[r²SCAN] BiPdSbO6 (space group P-31c): Bi-projected mean phonon frequency = 92 cm-1, Pd-projected mean phonon frequency = 269 cm-1, Sb-projected mean phonon frequency = 231 cm-1, O-projected mean phonon frequency = 440 cm-1